Computed values

- AgInGeTe4 in I-4: PBEsol+D3 E_form -0.07 eV per atom